According to r²SCAN+rVV10 shifted to the HSE06 gap, C18H14Br4N2O6 (P-1) has an onset of direct absorption at 1 per μm of 3.03 eV, a calculated onset above band gap of 0.10 eV, an onset of direct absorption at 10 per μm of 4.37 eV, a direct absorption at 589 nm of 0.00 per μm and an efficiency of an ideal solar cell 0.5 μm thick by direct absorption of 1.8 %.
At the r2SCAN level, LaCoSi3 (I4mm, No. 107) shows a nearest neighbours (Co–Si) of 2.28 Å and a nearest neighbours (La–Si) of 3.04 Å.
At the r2SCAN level, Ca2Cu3AgAl4 (P-4m2, No. 115) shows a calculated band gap of 0.00 eV.
According to r²SCAN+rVV10, C18H10Cd2N4O12 (C2/m, No. 12) has an electron mass (along a) of 4.6 m_e and an electron mass (along b) of 21 m_e.